First-principles data

Task: estimate the r2SCAN+rVV10 result for Y₅Te₅S₂ (#12).
Answer: mean Bader basin volume V_Bader of Y 16.2 Å³, mean Bader basin volume V_Bader of Te 40.4 Å³ and mean Bader basin volume V_Bader of S 31.6 Å³

Task: estimate the r²SCAN result for LiAsF₆ (#148).
Answer: mean Bader basin volume V_Bader of Li 3.0 Å³, mean Bader basin volume V_Bader of As 5.0 Å³ and mean Bader basin volume V_Bader of F 14.0 Å³

Q: What does r²SCAN give for ScMgPdIn (F-43m)?
A: The mean Bader basin volume V_Bader of Sc is 11.8 Å³, the mean Bader basin volume V_Bader of Mg is 6.2 Å³, the mean Bader basin volume V_Bader of Pd is 28.8 Å³ and the mean Bader basin volume V_Bader of In is 29.7 Å³.

Task: estimate the r2SCAN+rVV10 result for C₁₂H₁₂N₂Te₂ (#2).
Answer: mean Bader basin volume V_Bader of C 10.1 Å³, mean Bader basin volume V_Bader of H 6.7 Å³, mean Bader basin volume V_Bader of N 14.7 Å³ and mean Bader basin volume V_Bader of Te 38.4 Å³

Task: estimate the r²SCAN result for NiPt₂Au (#99).
Answer: mean Bader basin volume V_Bader of Ni 10.1 Å³, mean Bader basin volume V_Bader of Pt 16.0 Å³ and mean Bader basin volume V_Bader of Au 16.7 Å³

Task: estimate the r2SCAN+U result for FeAs₃O₉ (#9).
Answer: mean Bader basin volume V_Bader of Fe 7.6 Å³, mean Bader basin volume V_Bader of As 8.0 Å³ and mean Bader basin volume V_Bader of O 16.2 Å³

Q: What does r²SCAN give for Y₂NiCu₃Ge₄ (#115)?
A: The mean Bader basin volume V_Bader of Y is 15.6 Å³, the mean Bader basin volume V_Bader of Ni is 14.6 Å³, the mean Bader basin volume V_Bader of Cu is 14.7 Å³ and the mean Bader basin volume V_Bader of Ge is 18.9 Å³.

Q: What does r²SCAN give for Hf₂Rh₂Ag (#127)?
A: The mean Bader basin volume V_Bader of Hf is 13.5 Å³, the mean Bader basin volume V_Bader of Rh is 20.9 Å³ and the mean Bader basin volume V_Bader of Ag is 20.3 Å³.

Task: estimate the r2SCAN+rVV10 result for PbPtCl₆ (#166).
Answer: mean Bader basin volume V_Bader of Pb 25.9 Å³, mean Bader basin volume V_Bader of Pt 14.1 Å³ and mean Bader basin volume V_Bader of Cl 28.7 Å³

Q: What does r²SCAN give for ordered Sr₀.₅Ca₀.₅Mg₂ (#216)?
A: The mean Bader basin volume V_Bader of Sr is 24.1 Å³, the mean Bader basin volume V_Bader of Ca is 18.9 Å³ and the mean Bader basin volume V_Bader of Mg is 34.1 Å³.

Q: What does r2SCAN+rVV10 give for Ba₁₂Pt₅P (#12)?
A: The mean Bader basin volume V_Bader of Ba is 46.4 Å³, the mean Bader basin volume V_Bader of Pt is 43.9 Å³ and the mean Bader basin volume V_Bader of P is 41.5 Å³.

Q: What does r²SCAN give for LaRh₃BAs (#63)?
A: The mean Bader basin volume V_Bader of La is 20.9 Å³, the mean Bader basin volume V_Bader of Rh is 18.6 Å³, the mean Bader basin volume V_Bader of B is 7.2 Å³ and the mean Bader basin volume V_Bader of As is 17.8 Å³.